DFT results

1. Ag₃CuZn₁₂ (P4/mmm), Cd_Zn defect (site 2 of 5), 8.33% Cd doping: WC density of states within about 0.4 eV of the Fermi level 0.278 states/eV per atom
2. Cu11Sb3 (Pm): DFT (r2SCAN) lattice constant a 4.807 Å, lattice constant b 4.254 Å, lattice constant c 9.866 Å
3. HfZr2TiN4 (C2/m), (010) surface, 7.9 Å film: DFT (r2SCAN) density of states within about 0.2 eV of the Fermi level 0.449 states/eV per atom
4. Sr2BiSbO6 (R3): hybrid DFT (HSE06) electron effective mass 0.86 electron masses
5. ordered Ga₀.₄Al₀.₆As₀.₄Sb₀.₆ (R3m), Sn_Al defect (next to 3 As and 1 Sb), 1 in every 12 substituted: PET-MAD-S 1.6 (machine-learned potential) substitution energy 1.0 eV
6. IrCo6Pt (Pmmm), Au substituting for Co (site 3 of 3), 1 in 24: DFT-PBEsol lattice constant a 2.597 Å, lattice constant b 5.207 Å, lattice constant c 6.987 Å, mean distance from the doped site to its 12 nearest neighbours 2.575 Å, change in volume per atom 1.768 %
7. BaMnP₂Se₈ (P-3): DFT-PBEsol largest spin moment on one atom 2.619 μB
8. ordered TaW₀.₂₅Mo₀.₇₅ (Pmmm): DFT-PBEsol density of states within about 0.4 eV of the Fermi level 0.759 states/eV per atom
9. Rb₂BaSn₂Se₄ (C2/m): DFT-PBEsol volume 33 Å³ per atom
10. Ni₄Zn (10-11) (R-3m), 4.3 Å thick film: DFT (r2SCAN) density of states within about 0.2 eV of the Fermi level 0.999 states/eV per atom, spin polarisation near the Fermi level -64.28 %, largest spin moment on one atom 0.934 μB
11. RuO2 (P42/mnm), Si substituting for O, 1 in 16: optB88-vdW density of states within about 0.4 eV of the Fermi level 0.688 states/eV per atom
12. Ge₂C (100) (I-4m2), 7.0 Å thick film: DFT-PBEsol (remark: doubtful) work function 4.6 eV
13. Ti₃AlCu₁₂ (Fmm2): DFT-PBEsol density of states within about 0.4 eV of the Fermi level 0.490 states/eV per atom, energy of mixing from TiCu3 and AlCu3 in the Pmmn structure 14.35 meV/atom
14. Mg₁₄YMn (P-6m2), Mn_Mg⁰ defect (next to 12 Mg), 32-atom supercell: HSE03 density of states within about 0.4 eV of the Fermi level 0.449 states/eV per atom, spin polarisation near the Fermi level -8.41 %, net spin moment of the cell 13.9 μB, largest spin moment on one atom 4.649 μB
15. Cs₄CuBr₃ (Cmmm): DFT (r2SCAN) shear modulus (Hill average) 4.82 GPa, Young's modulus (Hill average) 12.50 GPa, Poisson's ratio (Hill average) 0.297, longitudinal speed of sound in a polycrystal 2.181 km/s, transverse speed of sound in a polycrystal 1.171 km/s, elastic Debye temperature 106.2 K
16. alpha-AgGaO2 (R-3m), Br substituting for O, 1 in 14: HLE16 calculated widest gap near the Fermi level 1.427 eV, calculated gap between filled and empty levels 0.000 eV; vs expt.: undoped AgGaO2 (α, delafossite, R-3m): band gap 2.38 eV